Q: What does transition-state theory on r2SCAN+rVV10 give for the reaction [C4H9S]* + Ru(EtCp)2 → EtCp* + [C4H9S]Ru(EtCp) (Ru(EtCp)2 = bis(ethylcyclopentadienyl)ruthenium) at a full inhibitor layer of butanethiol (bound by BuSH → C4H9S* + ½ H2; 5.9 per nm²), less one molecule per cell, on bare Cu(100) (1.01 nm² cell, gas at 10 Pa) (remark: not checked against measurements; a higher saddle may lie on the way; an inhibitor lifts off the surface, over an unknown barrier; crowded by its periodic images; from a constrained structure, not a true saddle; includes a rearrangement of the surface; the reference layer relaxed to a lower form; the top may be a constrained point on the way into the layer; with estimated vibrations)?
A: The log10 A (s⁻¹), reaction from the adsorbed state, 250 °C is 13.7 and the common logarithm of the forward reaction rate coefficient (per second, from the adsorbed state) at 250 °C is -18.5.

Q: What does transition-state theory on r2SCAN+rVV10 give for the reaction O-H* + Ir(MeCp)(chd) → O-Ir(MeCp)(chd·H)* (Ir(MeCp)(chd) = (1,3-cyclohexadiene)(methylcyclopentadienyl)iridium) at a full inhibitor layer of (dimethylamino)trimethylsilane (bound by SiMe3(NMe2) + H* → SiC3H9* + C2H7N; 2.8 per nm²) on amorphous SiO2 with 4.1 OH per nm² (1.45 nm² cell, gas at 10 Pa) (remark: not checked against measurements; from a constrained structure, not a true saddle; one patch of a glass that a learned potential made; the slab has a lower form; with estimated vibrations)?
A: The log10 A (s⁻¹), reaction from the adsorbed state, 250 °C is 12.7 and the common logarithm of the forward reaction rate coefficient (per second, from the adsorbed state) at 250 °C is -39.7.

Task: estimate the transition-state theory on r2SCAN+rVV10 result for the reaction Mo(cht)(CO)3 → C10H7MoO3* + H* (by C-H scission; Mo(cht)(CO)3 = tricarbonyl(cycloheptatriene)molybdenum) at a full inhibitor layer of ethanol (bound by EtOH → C2H5O* + ½ H2; 6.7 per nm²) on W(110) (clean surface) (supercell area 1.48 nm², p_gas = 10 Pa) (remark: not checked against measurements; an unconfirmed saddle; the inhibitors move aside, over an unknown barrier; with estimated vibrations).
Answer: log10 A (s⁻¹), reaction from the adsorbed state, 250 °C 9.4

Task: estimate the transition-state theory on r2SCAN+rVV10 result for the reaction Ge-H* + SiHCl3 → Ge-SiHCl2* + HCl on Ge(100)-(2×1), with one H on each dimer atom (1.28 nm² cell, gas at 10 Pa) (remark: this method missed its lab check on sticking probabilities; with estimated vibrations).
Answer: log10 A (s⁻¹), reaction from the adsorbed state, 250 °C 12.5 and common logarithm of the forward reaction rate coefficient (per second, from the adsorbed state) at 250 °C -3.6

Task: estimate the transition-state theory on r2SCAN+rVV10 result for the reaction Si-H* + Hf(MeCp)2Me(OMe) → Si-Me* + HfH(MeCp)2(OMe) (Hf(MeCp)2Me(OMe) = methoxo(methyl)bis(methylcyclopentadienyl)hafnium) on Si(110), with one H on each top Si atom (1.25 nm² cell, gas at 10 Pa) (remark: this method missed its lab check on sticking probabilities; with estimated vibrations).
Answer: log10 A (s⁻¹), reaction from the adsorbed state, 250 °C 11.8 and common logarithm of the forward reaction rate coefficient (per second, from the adsorbed state) at 250 °C -7.6

Q: What does transition-state theory on r2SCAN+rVV10 give for the reaction Si-H* + SiCl4 → Si-Cl* + SiHCl3 on Si0.5Ge0.5(100)-(2×1), with one H on each dimer atom (1.22 nm² cell, gas at 10 Pa) (remark: this method missed its lab check on sticking probabilities; one random arrangement of the alloy; with estimated vibrations)?
A: The log10 A (s⁻¹), reaction from the adsorbed state, 250 °C is 12.0 and the common logarithm of the forward reaction rate coefficient (per second, from the adsorbed state) at 250 °C is -3.2.

Task: estimate the transition-state theory on r2SCAN+rVV10 result for the reaction Hf(MeCp)2Me2 → Hf(MeCp)2Me* + Me* (Hf(MeCp)2Me2 = dimethylbis(methylcyclopentadienyl)hafnium) on pristine TiN(100) (supercell area 1.78 nm², p_gas = 10 Pa) (remark: this method missed its lab check on sticking probabilities; from a constrained structure, not a true saddle; its electronic state is in doubt; with estimated vibrations).
Answer: log10 A (s⁻¹), reaction from the adsorbed state, 250 °C 12.3 and common logarithm of the forward reaction rate coefficient (per second, from the adsorbed state) at 250 °C 1.6

Task: estimate the transition-state theory on r2SCAN+rVV10 result for the reaction O-H* + HfCl4 → O-HfCl3* + HCl at a full inhibitor layer of (dimethylamino)trimethylsilane (bound by SiMe3(NMe2) + H* → SiC3H9* + C2H7N; 2.8 per nm²) on hydroxylated wz-ZnO(0001) slab with a bridging OH surface density of 5.6 nm⁻² (supercell area 1.44 nm², p_gas = 10 Pa) (remark: not checked against measurements; a surface atom is drawn up, over an unknown barrier; from a constrained structure, not a true saddle; other bonds change too; the polar slab has an unscreened field; the top may be a constrained point on the way into the layer; with estimated vibrations).
Answer: log10 A (s⁻¹), reaction from the adsorbed state, 250 °C 12.1 and common logarithm of the forward reaction rate coefficient (per second, from the adsorbed state) at 250 °C 6.8